DFT results

compound & space group & system & method & remark & electron affinity (EA) [eV] \\
\hline
(10-1)-oriented HP2-SiS2 surface & - & Si termination above 4 S, from the bulk band edges & HSE06 & - & 3.81 \\
(01-12)-oriented rhombohedral Mg2CoCr3S8 surface & R-3m & a half-occupied layer of Cr termination above 2 S, from the bulk band edges & r2SCAN & - & 5.41 \\
(11-24)-oriented trigonal CaZrTeO6 surface & P-31c & O termination above O and CaZrTeO2, from the bulk band edges & HSE06 & - & 3.07 \\
(110)-oriented gamma-MnP4 surface & - & a half-occupied layer of P termination above P and MnP, from the bulk band edges & r2SCAN & - & 4.32 \\
K2SrCu(NO2)6 & Fmmm & (100) surface, ending in 2 O over SrCuN4O4, from the bulk band edges & HSE06 & - & 3.78 \\
(0001)-oriented rhombohedral BaNi4O8 surface & R-3m & a half-occupied layer of Ba termination above 4 O, from the bulk band edges & r2SCAN & - & 1.87 \\
CaBiVO5 & Pbca & (011) surface, ending in O over O, CaV, O, O and BiO2, from the bulk band edges & r2SCAN & - & 3.16 \\
(111)-oriented FeSi-type RuSi surface & - & Si termination above 3 Ru, from the bulk band edges & r2SCAN & - & 4.78 \\
(100)-oriented triclinic MnInF3 surface & P-1 & In termination above F, from the bulk band edges & r²SCAN+U+rVV10 & - & 3.36 \\
(110)-oriented cubic Ca2BiO4 surface & Fd-3m & a half-occupied layer of CaO2 termination above CaBiO2, from the bulk band edges & r2SCAN & - & 4.40 \\
(100)-oriented orthorhombic Sr5Ge2P6 surface & Pbam & a half-occupied layer of Sr termination above P, from the bulk band edges & HSE06 & - & 2.23 \\
Cr2P5O16 & P2/c & (001) surface, ending in O over O and P, from the bulk band edges & HSE06 & - & 8.44 \\
(100)-oriented monoclinic Ag2CdSiSe2S2 surface & C2 & a half-occupied layer of Ag termination above Se, from the bulk band edges & HSE06 & - & 3.80 \\
(10-1)-oriented triclinic Sr2BiV3O11 surface & P-1 & O termination above O, O, SrO, SrVO, BiVO2 and V, from the bulk band edges & HSE06 & - & 3.47 \\
(100)-oriented orthorhombic Y2P4O13 surface & C2221 & a half-occupied layer of O termination above 2 O (out of PO2), a half-occupied layer of Y2P2O4, P (out of PO2), a half-occupied layer of O and O, from the bulk band edges & r2SCAN & - & 2.13 \\
(310)-oriented tetragonal ScIn(PO4)2 surface & I-4m2 & O termination above O, InPO (out of InPO2) and O, from the bulk band edges & HSE06 & - & 3.28 \\
(001)-oriented tri-alpha-PbO2-type ZnTa2O6 surface & - & 2 O termination above O, from the bulk band edges & r2SCAN & - & 4.36 \\
(20-1)-oriented monoclinic Li2CuO2 surface & C2/m & Li termination above O, from the bulk band edges & r2SCAN & - & 1.89 \\
(100)-oriented orthorhombic BaSrSi surface & Pnma & Ba termination above Sr, from the bulk band edges & HSE06 & The ionisation energy lies outside the usual range, so it may be wrong & 1.54 \\
(010)-oriented orthorhombic Cu2CdSnSe2S2 surface & Fmm2 & CdSnSe2 termination above S, from the bulk band edges & HSE06 & - & 4.78 \\
(10-1)-oriented titanite-type CaSi2O5 surface & - & a half-occupied layer of SiO2 termination above O, from the bulk band edges & HSE06 & - & 0.91 \\
(010)-oriented orthorhombic Ga2GeO4 surface & Ama2 & Ge termination above 2 O, from the bulk band edges & r2SCAN & - & 2.89 \\
C2H8Br3CuNO & P-1 & (011) surface, ending in Cu over OH, from the bulk band edges & HSE06 & - & 4.99 \\
(001)-oriented monoclinic Ba2Ca(BO3)2 surface & C2/m & Ba termination above 2 O, from the bulk band edges & HSE06 & - & -0.80 \\
(001)-oriented orthorhombic Sr3Se2S surface & Immm & Se termination above Sr, from the bulk band edges & HSE06 & - & 2.24 \\
(010)-oriented orthorhombic SiAs2 surface & - & As termination above 2 As, from the bulk band edges & r²SCAN+rVV10 & - & 3.98 \\
(001)-oriented tetragonal ordered CdGe0.5Si0.5P2 surface & I-4 & a half-occupied layer of P termination above CdGe, from the bulk band edges & HSE06 & - & 3.78 \\
(110)-oriented tetragonal Sr2TaMoO6 surface & I4/m & Sr2O2 termination above O, from the bulk band edges & HSE06 & - & 0.51 \\
Ba2CaTeO6 & Fm-3m & (100) surface, ending in CaTeO4 over O, from the bulk band edges & r2SCAN & - & 1.44 \\
(10-10)-oriented trigonal Ba3P6O6N8 surface & P-3 & P termination above O, from the bulk band edges & HSE06 & - & -0.29 \\
(331)-oriented thiospinel CuFeCr4S8 surface & - & Cr (out of 3 Cr) termination above a half-occupied layer of S, Cu, a half-occupied layer of S and 2 S, from the bulk band edges & r2SCAN & - & 4.33 \\
(101)-oriented orthorhombic MgZnPtO4 surface & Imma & a half-occupied layer of Mg termination above Zn, from the bulk band edges & r2SCAN & - & 2.68 \\